DFT results

| Compound | System | Method | Remark | Result |
|---|---|---|---|---|
| CoH on the Si-terminated (111) surface of CoSi₂ | - | rev-vdW-DF2 | - | smallest bond length between Co of the adsorbate and Si of the surface 2.19 Å; d_min(Co_ads-Co_surf) 2.44 Å; smallest bond length between H of the adsorbate and Co of the surface 1.71 Å; d(Co–H) in the adsorbate 1.63 Å |
| Co(CO)(NO) adsorbed on (100)-oriented CoSi with Co/Si termination after predeposition of 15.4 Si atoms/nm² | 1.17 nm² cell | rev-vdW-DF2 | the surface itself rearranges; the layer rearranges into a higher form than its reference, and a lower one may exist | smallest bond length between Co of the adsorbate and Si of the surface 2.27 Å; smallest bond length between N of the adsorbate and Si of the surface 1.79 Å; smallest bond length between O of the adsorbate and Si of the surface 1.72 Å; d(Co–C) in the adsorbate 1.76 Å; d(C–O) in the adsorbate 1.16 Å; d(Co–N) in the adsorbate 1.82 Å |